First-principles data

Rb₂MnBr₄ (#11) by HSE06 → theoretical VBM–CBM gap 4.8 eV